{"compound": "Ga2BiSb3Te9", "system": "two-dimensional (2D) nanosheet", "method": "LDA", "remark": "doubtful", "ionization potential [eV]": 5.21}
{"compound": "As4S3Se3", "system": "sheet", "method": "PBE+D3", "remark": "doubtful", "ionization potential [eV]": 5.20}
{"compound": "ScSbSe2Te", "system": "sheet", "method": "AM05", "remark": "doubtful", "ionization potential [eV]": 4.71}
{"compound": "SnPtS2Se2", "system": "two-dimensional (2D) nanosheet, +1% in-plane uniaxial strain perpendicular to the shortest lattice vector", "method": "r2SCAN", "remark": "doubtful", "ionization potential [eV]": 5.73}
{"compound": "SnPt3Se8", "system": "two-dimensional (2D) nanosheet", "method": "WC", "ionization potential [eV]": 5.52}
{"compound": "Hg2SnBr6", "system": "sheet", "method": "PBE+D3(BJ)", "ionization potential [eV]": 6.64}
{"compound": "VReS4", "system": "two-dimensional (2D) nanosheet, εxx = +4.5%, other strain components zero, x ∥ shortest lattice vector", "method": "r2SCAN", "ionization potential [eV]": 5.71}
{"compound": "HfZrSe4", "system": "two-dimensional (2D) nanosheet, uniaxially strained in-plane by +2.4%, normal to a shortest lattice vector, remaining dimensions unchanged", "method": "PBEsol", "ionization potential [eV]": 5.55}
{"compound": "BN (boron nitride)", "system": "two-dimensional (2D) nanosheet, in-plane εxx = εyy = +2%", "method": "r2SCAN", "ionization potential [eV]": 6.11}
{"compound": "ZrTi2S6", "system": "two-dimensional (2D) nanosheet", "method": "r2SCAN+rVV10", "ionization potential [eV]": 6.20}
{"compound": "V2O5", "system": "sheet, +2.4% uniaxial strain along a shortest lattice vector, other dimensions held", "method": "PBE", "ionization potential [eV]": 8.71}
{"compound": "WMoS2Se2", "system": "sheet", "method": "PW91", "ionization potential [eV]": 5.52}
{"compound": "In3Ga5Se8", "system": "two-dimensional (2D) nanosheet", "method": "HSE06@PBE", "remark": "doubtful", "ionization potential [eV]": 6.21}
{"compound": "InGaSe2", "system": "two-dimensional (2D) nanosheet, uniaxially strained by +1.6% along a shortest lattice vector", "method": "PBEsol", "remark": "doubtful", "ionization potential [eV]": 5.86}
{"compound": "Ge2SSe", "system": "sheet", "method": "WC", "ionization potential [eV]": 4.40}
{"compound": "MoSTe", "system": "sheet, +2% biaxial strain in its plane", "method": "HSE06@PBE", "remark": "doubtful", "ionization potential [eV]": 4.48}
{"compound": "NiCl2 (nickel dichloride)", "system": "two-dimensional (2D) nanosheet", "method": "rVV10", "ionization potential [eV]": 6.82}
{"compound": "CuTe2Br", "system": "two-dimensional (2D) nanosheet, in the unit cell of CuTe2Cl", "method": "revPBE+D3(BJ)", "ionization potential [eV]": 4.81}
{"compound": "Hf3TiSe8", "system": "two-dimensional (2D) nanosheet, -0.5% in-plane uniaxial strain perpendicular to the shortest lattice vector", "method": "HSE06", "ionization potential [eV]": 5.92}
{"compound": "Zn2NBr", "system": "sheet", "method": "LDA", "ionization potential [eV]": 4.13}
{"compound": "WMoSe4", "system": "sheet", "method": "HSE06", "remark": "doubtful: the k-points may have missed a band edge, or a crossing of bands", "ionization potential [eV]": 5.39}
{"compound": "GeSb2S4", "system": "two-dimensional (2D) nanosheet", "method": "r2SCAN", "remark": "doubtful", "ionization potential [eV]": 6.16}
{"compound": "BiSbSeTe2", "system": "two-dimensional (2D) nanosheet, +0.8% in-plane uniaxial strain perpendicular to the shortest lattice vector", "method": "PBEsol", "remark": "doubtful: the k-points may have missed a band edge, or a crossing of bands", "ionization potential [eV]": 5.34}
{"compound": "InTe (indium(II) telluride)", "system": "two-dimensional (2D) nanosheet", "method": "HSE06", "ionization potential [eV]": 5.37}
{"compound": "Mo2S3Se", "system": "two-dimensional (2D) nanosheet", "method": "HSE03", "remark": "doubtful", "ionization potential [eV]": 6.25}
{"compound": "SnSSe", "system": "two-dimensional (2D) nanosheet", "method": "PBEsol", "ionization potential [eV]": 6.23}
{"compound": "MoTe2 (molybdenum(IV) telluride)", "system": "two-dimensional (2D) nanosheet", "method": "PBEsol", "ionization potential [eV]": 4.94}
{"compound": "SnCl2 (tin(II) chloride)", "system": "two-dimensional (2D) nanosheet, in the unit cell of PbCl2", "method": "SCAN", "ionization potential [eV]": 6.96}
{"compound": "Bi4Sb2Te9", "system": "two-dimensional (2D) nanosheet, in-plane εxx = εyy = +1%", "method": "HSE06", "ionization potential [eV]": 5.50}
{"compound": "Hf2Se3S", "system": "sheet", "method": "r2SCAN", "ionization potential [eV]": 5.91}
{"compound": "BiSbTe3", "system": "sheet", "method": "PBEsol+D3", "remark": "doubtful", "ionization potential [eV]": 5.15}
{"compound": "Al2SeS", "system": "two-dimensional (2D) nanosheet, in-plane εxx = εyy = -1.5%", "method": "r2SCAN", "ionization potential [eV]": 6.33}